DFT results

compound  system  functional  remark  result
CHCHCH adsorbate on Pt(111)  -  RPBE//rev-vdW-DF2  the same calculation in rev-vdW-DF2 missed its lab check  formation energy (against CH4(g) and H2(g)) 4.06 eV
single O atom on the (110) facet of RhAl terminated by both Al and Rh, precovered with 8.9 O per square nanometre  supercell area of 1.01 nm²  rev-vdW-DF2  this method missed its lab check on clean surfaces; the surface itself rearranges; the layer rearranges into a higher form than its reference, and a lower one may exist; may include a further rebuilding of the surface  formation energy (against H2O(g) and H2(g)) -0.19 eV; change in adsorption energy from the clean surface (positive if weaker) 0.37 eV
OH coadsorbed with acac on Ir(211) (acac preadsorbed at 1.6 nm⁻²)  1.82 nm² cell, acac: acetylacetonate  rev-vdW-DF2  this method missed its lab check on clean surfaces; the layer has a lower arrangement that the search missed; the search may have missed a lower arrangement of the layer  formation energy (against H2O(g) and H2(g)) -0.60 eV
H_i near the interface of In₀.₅Ga₀.₅P grown pseudomorphically on GaAs(001)  4.2 Å into the GaAs from interface 1, bonded to 1 As + 1 Ga at charge +1, bonded to 1 Ga at charge -1, Fermi level at the VBM of GaAs, against H2 molecules  HISS  one site in one model; its depth differs with its charge; not checked against measurements  formation energy (charge -1) 2.70 eV
interstitial H near the interface of nitrided SiO2 on Si0.75Ge0.25(110) strained to Si  0.5 Å into the amorphous SiO2 from interface 1, bonded to 1 N at charge +1, bonded to 1 Si at charge -1, Fermi level at the VBM of Si0.75Ge0.25, against H2 molecules  r²SCAN  one site in one model; not checked against measurements  formation energy (charge +1) 0.16 eV; formation energy (charge -1) 1.62 eV
O interstitial near where Al₂O₃ meets the (0001) face of Al₀.₂₅Ga₀.₇₅N  0.5 Å into the Al0.25Ga0.75N from interface 1, the Ga face, (0001), of Al0.25Ga0.75N against Al2O3, bonded to 1 Al + 3 Ga at charge +2, bonded to 1 Al + 2 Ga at charge -2, Fermi level at the VBM of Al0.25Ga0.75N, against O2 molecules  HISS  one site in one model; includes a wider rearrangement of the stack; the defect moves or rebonds away from this site; not checked against measurements  formation energy (charge +2) -2.52 eV; formation energy (charge +1) -1.33 eV
interstitial carbon close to the interface of SiO₂ with the (11̄00) face of 4H-SiC  1.0 Å into the amorphous SiO2 from interface 2, bonded to 1 C + 3 Si at charge +2, bonded to 1 C + 2 Si at charge -2, Fermi level at the VBM of 4H-SiC, against graphite  HSE  one site in one model; its depth differs with its charge; not checked against measurements  formation energy (charge +2) 0.74 eV
SiH₃ on PtSi(011) (axes b < a < c), Si termination, precovered with 10.1 F per nm²  supercell area of 1.58 nm²  rev-vdW-DF2  this method missed its lab check on clean surfaces; the surface itself rearranges; the layer rearranges into a lower form than its reference; an adsorbed state may be short-lived; may include a further rebuilding of the surface  formation energy (against SiH4(g) and H2(g)) -0.54 eV; change in adsorption energy from the clean surface (positive if weaker) 0.36 eV
V_Ga near the SiO₂/Al₀.₂₅Ga₀.₇₅N interface on the polar faces of Al₀.₂₅Ga₀.₇₅N  5.8 Å into the Al0.25Ga0.75N from interface 1, the metal face, (0001), of Al0.25Ga0.75N against SiO2, at a site bonded to 4 N, Fermi level at the VBM of Al0.25Ga0.75N, against α-Ga  HISS  one site in one model; not converged with the cell's size; an unsure charge correction; a hybrid's energy for a metal is a doubtful reference; not checked against measurements  formation energy (charge -2) 11.26 eV; formation energy (charge -3) 13.89 eV
OH on Mo(321) in the presence of preadsorbed Cp (2.4 × 10¹⁴ cm⁻²)  supercell area of 1.67 nm²  rev-vdW-DF2  this method missed its lab check on clean surfaces; the layer rearranges into a lower form than its reference  formation energy (against H2O(g) and H2(g)) -1.60 eV
CHCCHCC_ad on the CoAl(110) facet terminated by both Al and Co in the presence of 14.3 preadsorbed aluminum atoms per nm²  supercell area of 0.91 nm²  r²SCAN+rVV10//rev-vdW-DF2  the same calculation in rev-vdW-DF2 missed its lab check on clean surfaces; the surface itself rearranges; the slab's lower magnetic state isn't used  formation energy (against CH4(g) and H2(g)) 8.10 eV; change in adsorption energy from the clean surface (positive if weaker) 1.66 eV
CH₃CHI adsorbed on Ru(0001) precovered with 1.3 hfac per nm²  1.59 nm² cell, hfac: hexafluoroacetylacetonate  optB88-vdW//rev-vdW-DF2  the same calculation in rev-vdW-DF2 missed its lab check on clean surfaces  formation energy (against CH4(g), HI(g) and H2(g)) -0.11 eV